Simulation summary

BH3 adsorbed on bare monoclinic HfO2(-111), coverage 0.76 per nm², intact by r2SCAN+rVV10 => d_min(B_ads-Hf_surf) 2.73 Å, d_min(H_ads-Hf_surf) 2.10 Å, d_min(B_ads-O_surf) 1.48 Å, largest B-H bond length change upon adsorption 0.088 Å